r2SCAN meta-GGA gives Ac$_3$VO$_7$ in P6$_3$ a net magnetic moment μ of 0.0 μ_B/atom. r2SCAN meta-GGA predicts that GdV$_3$O$_6$ in Pnma (remark: the magnetic order is undecided) has a net magnetic moment μ of 0.0 μ_B/atom. r2SCAN+rVV10 predicts that Li$_2$HgCl$_4$ in Imma has a net magnetic moment μ of 0.0 μ_B/atom. r2SCAN meta-GGA gives Ni$_3$Be in I4/mmm a net magnetic moment μ of 0.4 μ_B/atom. r2SCAN meta-GGA predicts that Pd$_4$Sn in R$\bar{3}$m has a net magnetic moment μ of 0.0 μ_B/atom. r2SCAN+rVV10 gives As$_4$S$_6$ in Fd$\bar{3}$m a net magnetic moment μ of 0.0 μ_B/atom. GGA-PBEsol predicts that Zr$_2$SbN$_2$ in P$\bar{3}$m1 has a net magnetic moment μ of 0.0 μ_B/atom. r2SCAN meta-GGA gives Nd$_4$SmTbTa$_2$N$_8$ in C2 (remark: 4f moments left out) a net magnetic moment μ of 0.0 μ_B/atom. r2SCAN+U predicts that Fe$_8$TiO$_{14}$ in R3 has a net magnetic moment μ of 0.4 μ_B/atom. r2SCAN meta-GGA gives ZnGe2I6 in Cm a net magnetic moment μ of 0.0 μ_B/atom. r2SCAN meta-GGA predicts that La$_{32}$Sn$_{23}$ in I$\bar{4}$ has a net magnetic moment μ of 0.0 μ_B/atom. HSE06+D3 predicts that Cs$_2$LiAlAs$_2$ in Ibam has a net magnetic moment μ of 0.0 μ_B/atom. r2SCAN meta-GGA gives Tl$_2$Zn$_3$Se$_4$ in Ibam a net magnetic moment μ of 0.0 μ_B/atom. r2SCAN meta-GGA gives TaFeRu$_2$ in Fm$\bar{3}$m a net magnetic moment μ of 1.2 μ_B/atom. r2SCAN meta-GGA gives Co2P2Sm in #129 (remark: 4f moments left out; the magnetic order is undecided) a net magnetic moment μ of 0.1 μ_B/atom. HSE06 hybrid DFT predicts that LuIn3O6 in Ia-3 has a net magnetic moment μ of 0.0 μ_B/atom. HSEsol predicts that MgBe$_2$Te$_3$ in Cc has a net magnetic moment μ of 0.0 μ_B/atom. r2SCAN+rVV10 gives BeGa$_2$O$_4$ in Pnma a net magnetic moment μ of 0.0 μ_B/atom. r2SCAN+rVV10 gives SnTe in P63/mmc a net magnetic moment μ of 0.0 μ_B/atom. r2SCAN meta-GGA gives CsZr$_{18}$Se$_4$S$_{12}$ in Cmm2 a net magnetic moment μ of 0.0 μ_B/atom. r2SCAN+rVV10 gives Ac$_2$MgZrTe$_6$ in P2$_1$/c a net magnetic moment μ of 0.0 μ_B/atom. r2SCAN meta-GGA predicts that gadolinium aluminum garnet (Gd$_3$Al$_5$O$_{12}$) (remark: the magnetic order is undecided) has a net magnetic moment μ of 0.0 μ_B/atom. r2SCAN meta-GGA predicts that TbAl2Si2 in P-3m1 (remark: 4f moments left out) has a net magnetic moment μ of 0.0 μ_B/atom. HSE06 hybrid DFT gives BaCa3N2F2 in P2/c a net magnetic moment μ of 0.0 μ_B/atom. r2SCAN+U predicts that CuFe$_2$Mo$_3$O$_{12}$ in P$\bar{1}$ (remark: the magnetic order is undecided) has a net magnetic moment μ of 0.1 μ_B/atom. r2SCAN meta-GGA gives V$_5$S$_8$ in P3m1 a net magnetic moment μ of 0.0 μ_B/atom. r2SCAN+rVV10 predicts that CsLi$_2$TlTiO$_4$ in Ima2 has a net magnetic moment μ of 0.0 μ_B/atom. r2SCAN+rVV10 predicts that PbTiGe$_4$O$_{12}$ in P$\bar{3}$1m has a net magnetic moment μ of 0.0 μ_B/atom. r2SCAN meta-GGA predicts that ScHfVSiO8 in I-4m2 has a net magnetic moment μ of 0.0 μ_B/atom. r2SCAN meta-GGA gives LiRe$_2$Al in F$\bar{4}$3m a net magnetic moment μ of 0.0 μ_B/atom. r2SCAN+rVV10 predicts that CsTi$_6$InSnBi$_4$ in R3m has a net magnetic moment μ of 0.0 μ_B/atom. BEEF-vdW gives VS in Pnma a net magnetic moment μ of 0.0 μ_B/atom.